Compound	Space group	Method	Compression modulus [GPa]
CuW2Ta2	I4/mmm	PET-OMat-S (machine-learned potential)	223
Ga2In4P3As3	P3m1	PET-OMAD-S (machine-learned potential)	61